* Cu2Ga in Pnma: r2SCAN electric field gradient (EFG) Vzz at gallium nuclei -1.90 ×10²¹ V/m², Ga quadrupolar asymmetry parameter ηQ 0.93, size of the Ga NMR quadrupolar coupling CQ 7.86 MHz, Ga NQR frequency ν_NQR (highest line) 4.46 MHz
* Na2MoTe4O12 in C2/c: r2SCAN electric field gradient (EFG) Vzz at sodium nuclei 1.01 ×10²¹ V/m², Na quadrupolar asymmetry parameter ηQ 0.67, size of the Na NMR quadrupolar coupling CQ 2.54 MHz, Na NQR frequency ν_NQR (highest line) 1.36 MHz, electric field gradient (EFG) Vzz at molybdenum nuclei -4.34 ×10²¹ V/m², Mo quadrupolar asymmetry parameter ηQ 0.64
* tetragonal AlRu2Ti in P4/mmm: r2SCAN electric field gradient (EFG) Vzz at ruthenium nuclei -5.03 ×10²¹ V/m², Ru quadrupolar asymmetry parameter ηQ 0.26, size of the Ru NMR quadrupolar coupling CQ 56.0 MHz, Ru NQR frequency ν_NQR (highest line) 16.6 MHz, electric field gradient (EFG) Vzz at titanium nuclei -0.02 ×10²¹ V/m², electric field gradient (EFG) Vzz at aluminum nuclei 0.78 ×10²¹ V/m²
* K3BeZr6Cl15 in C2/c: r²SCAN+rVV10 electric field gradient (EFG) Vzz at beryllium nuclei 0.028 ×10²¹ V/m², Be quadrupolar asymmetry parameter ηQ 0.41, size of the Be NMR quadrupolar coupling CQ 0.035 MHz, Be NQR frequency ν_NQR (highest line) 0.018 MHz
* hexagonal BiGa5In5 in P-6m2: r2SCAN electric field gradient (EFG) Vzz at bismuth nuclei 14.7 ×10²¹ V/m², Bi quadrupolar asymmetry parameter ηQ 0.00, size of the Bi NMR quadrupolar coupling CQ 150 MHz, Bi NQR frequency ν_NQR (highest line) 25.0 MHz
* rhombohedral CaMn4Se8 in R-3m: r2SCAN electric field gradient (EFG) Vzz at calcium nuclei -2.37 ×10²¹ V/m², Ca quadrupolar asymmetry parameter ηQ 0.00, size of the Ca NMR quadrupolar coupling CQ 2.33 MHz, Ca NQR frequency ν_NQR (highest line) 0.500 MHz
* cubic B6Co4O13 in I-43m: r²SCAN+U electric field gradient (EFG) Vzz at cobalt nuclei 3.30 ×10²¹ V/m², Co quadrupolar asymmetry parameter ηQ 0.13, size of the Co NMR quadrupolar coupling CQ 33.6 MHz, Co NQR frequency ν_NQR (highest line) 7.18 MHz, electric field gradient (EFG) Vzz at boron nuclei -0.137 ×10²¹ V/m², B quadrupolar asymmetry parameter ηQ 0.00
* TeO3 in Pnma: r2SCAN electric field gradient (EFG) Vzz at tellurium nuclei -1.87 ×10²¹ V/m², Te quadrupolar asymmetry parameter ηQ 0.32
* tetragonal Nb2PdZr2 in I4/mmm: r2SCAN electric field gradient (EFG) Vzz at zirconium nuclei 1.13 ×10²¹ V/m², Zr quadrupolar asymmetry parameter ηQ 0.00, size of the Zr NMR quadrupolar coupling CQ 4.79 MHz, Zr NQR frequency ν_NQR (highest line) 1.44 MHz, electric field gradient (EFG) Vzz at niobium nuclei 6.60 ×10²¹ V/m², Nb quadrupolar asymmetry parameter ηQ 0.00
* Y6PdSe3S2 in C2/m: r2SCAN electric field gradient (EFG) Vzz at sulfur nuclei -0.45 ×10²¹ V/m², S quadrupolar asymmetry parameter ηQ 0.78, size of the S NMR quadrupolar coupling CQ 0.747 MHz, S NQR frequency ν_NQR (highest line) 0.410 MHz
* monoclinic Cl8CsK2Zr in P2/m: r²SCAN+rVV10 electric field gradient (EFG) Vzz at cesium nuclei 2.20 ×10²¹ V/m², Cs quadrupolar asymmetry parameter ηQ 0.48, size of the Cs NMR quadrupolar coupling CQ 0.182 MHz, Cs NQR frequency ν_NQR (highest line) 0.038 MHz, electric field gradient (EFG) Vzz at potassium nuclei -1.30 ×10²¹ V/m², K quadrupolar asymmetry parameter ηQ 0.55
* rhombohedral Nb3RuV8 in R3m: r2SCAN electric field gradient (EFG) Vzz at ruthenium nuclei -1.21 ×10²¹ V/m², Ru quadrupolar asymmetry parameter ηQ 0.00, size of the Ru NMR quadrupolar coupling CQ 13.5 MHz, Ru NQR frequency ν_NQR (highest line) 4.04 MHz